First-principles data

* Ti2HfCN2 (space group P3m1), Nb substituting for Ti (next to 6 N), under +1% of biaxial strain in the (0001) plane, 25% Nb: PBE electronic DOS in a window of about ±0.4 eV centered on the Fermi energy 0.354 states/eV per atom
* rhombohedral Ga₁₃Ge₂ (space group #166), Cl dopant on a Ga site (next to 2 Ge), 1 in 26: WC (remark: doubtful) electronic DOS in a window of about ±0.4 eV centered on the Fermi energy 0.260 states/eV per atom